Crystal	Symmetry	Functional	Energy gain of the FM state over the most stable alternative spin configuration [meV per magnetic atom]
RbFeO2	Pna21	r²SCAN+U	-333